At the HSE level, LaPd2O4 (I41/a) shows a DOS near E<sub>F</sub> (about ±0.4 eV) of 0.244 states/eV per atom. According to r²SCAN, a Cu substitutional on Pd (CuPd) (site 3 of 4) in tetragonal Hf1 Pd9 Zn2 (P4/mmm, #123) (1 in 18) has a DOS near E<sub>F</sub> (about ±0.4 eV) of 0.683 states/eV per atom. At the r²SCAN-L level, a neutral Li vacancy in LiBa2PtO6 (Fm-3m) (40-atom cell) shows a DOS near E<sub>F</sub> (about ±0.4 eV) of 0.805 states/eV per atom. According to HISS, a neutral native Sn interstitial (Sn<sub>i</sub>) in tetragonal Ca1 N1 Sn1 Y2 (P4/mmm, #123) (30-atom cell) has a DOS near E<sub>F</sub> (about ±0.4 eV) of 0.259 states/eV per atom. At the r²SCAN+rVV10 level, Pd substituting for Cr (6-fold site) in C14 TiCr2 (P63/mmc) (1 in 24) shows a DOS near E<sub>F</sub> (about ±0.4 eV) of 0.736 states/eV per atom. According to r²SCAN, a Cu substitutional on Fe (CuFe) (site 2 of 2) in tetragonal Fe4 Mn1 Ni15 (P4/mmm, #123) (25% Cu) has a DOS near E<sub>F</sub> (about ±0.4 eV) of 0.629 states/eV per atom, a degree of spin polarisation around E<sub>F</sub> of -52.68 %, a total spin magnetic moment of the cell of 22.92 μB and a highest spin moment of any atom of 3.632 μB. According to GGA-PBEsol, orthorhombic N4 Y1 Zr3 (Cmmm, #65) has a DOS near E<sub>F</sub> (about ±0.4 eV) of 0.281 states/eV per atom. According to OFR2, a Mg substitutional on Sc (MgSc) in cubic Cu5 Sc1 (F-43m, #216) (12.5% Mg) has a DOS near E<sub>F</sub> (about ±0.4 eV) of 0.523 states/eV per atom. According to HSE, a Si substitutional on Ge (SiGe) (9-fold site) in hexagonal Ge4 Ni6 Sc1 (P-6m2, #187) (1 in 12) has a DOS near E<sub>F</sub> (about ±0.4 eV) of 0.364 states/eV per atom. At the HSE level, a neutral C interstitial in CaNi2 (P63/mmc) (36-atom cell) (remark: doubtful: the average over energy may be far from the value at the Fermi level itself, and can even change the other way) shows a DOS near E<sub>F</sub> (about ±0.4 eV) of 0.404 states/eV per atom. At the HSE level, a neutral Nb-site vacancy (VNb) in tetragonal Nb2 Pd9 Sb1 (P4/mmm, #123) (24-atom cell) shows a DOS near E<sub>F</sub> (about ±0.4 eV) of 0.315 states/eV per atom. According to HSE, a neutral Zn-site vacancy (VZn) in tetragonal La2 O2 Zn1 (I4/mmm, #139) (25-atom cell) has a DOS near E<sub>F</sub> (about ±0.4 eV) of 0.403 states/eV per atom. According to vdW-DF-C09, a neutral Zn-on-Sc antisite (ZnSc) (8-fold site) in rhombohedral Al1 Sc4 Zn3 (R-3m, #166) (32-atom cell) has a DOS near E<sub>F</sub> (about ±0.4 eV) of 0.744 states/eV per atom. At the HSE level, a Re-on-Sn substitution in L12 SnNi3 (1/8 substitution) shows a DOS near E<sub>F</sub> (about ±0.4 eV) of 0.365 states/eV per atom. At the r²SCAN level, a neutral La-site vacancy (VLa) (next to 1 S, 2 Se and 3 Te) in monoclinic La4 S1 Se1 Te2 (P2/m, #10) (32-atom cell) shows a DOS near E<sub>F</sub> (about ±0.4 eV) of 0.478 states/eV per atom. At the AM05 level, tetragonal Nb3 Ru6 Ta2 Ti1 (I4mm, #107) (remark: doubtful: the average over energy may be far from the value at the Fermi level itself, and can even change the other way) shows a DOS near E<sub>F</sub> (about ±0.4 eV) of 0.800 states/eV per atom.